antifluorite Mg2Si: calculated and measured properties

### LO phonon
| source | value | notes |
|---|---|---|
| expt. | 350 cm⁻¹ | 300 K, free-carrier Drude term subtracted, dispersive Fourier reflection spectroscopy |
| PBE0 | 358 cm⁻¹ | calculated |
| HSE | 354 cm⁻¹ | calculated |
| revPBE | 331 cm⁻¹ | calculated |
| r²SCANh | 359 cm⁻¹ | calculated |
| RPBE | 330 cm⁻¹ | calculated |
| BLYP | 324 cm⁻¹ | calculated |
| HSE06+D3 | 377 cm⁻¹ | calculated |
| r²SCAN+D4 | 357 cm⁻¹ | calculated |
| GGA-PBE | 335 cm⁻¹ | calculated |
| r²SCAN | 353 cm⁻¹ | calculated |
| revPBE+D3 | 367 cm⁻¹ | calculated |
| r²SCAN+D3 | 362 cm⁻¹ | calculated |
| GGA-PBEsol | 341 cm⁻¹ | calculated |
| LDA | 348 cm⁻¹ | calculated |